First-principles data

compound & symmetry & system & theory & remark & formation energy [eV per atom] \\
\hline
ZrSn3TeS7 & Pm, monoclinic & - & MACE-MPA-0 (machine-learned potential) & doubtful: it includes the strain energy of another functional's geometry & -0.6 \\
ZrSe2 & P-6m2, hexagonal & 2D form, 1-layer-thick film & rev-vdW-DF2 & - & -1.1 \\
Hf2TaSSe5 & Cm & sheet, 1 layer & LDA & doubtful: it includes the strain energy of another functional's geometry & -1.1 \\
Ti2MnSe6 & C2/m, monoclinic & - & r2SCAN & doubtful: it includes the strain energy of another functional's geometry & -1.1 \\
Sc2Pd2Pb & P4/mbm & - & SevenNet-0 (machine-learned potential) & - & -0.8 \\
Ni3CuAl2 & Cmmm, orthorhombic & - & HSE06 & doubtful: it includes the strain energy of another functional's geometry & -0.4 \\
InSnBi & F-43m, cubic & - & HSE06 & doubtful: it includes the strain energy of another functional's geometry & 0.1 \\
BaSbAsP & C2, monoclinic & - & vdW-DF3-opt2 & - & -0.6 \\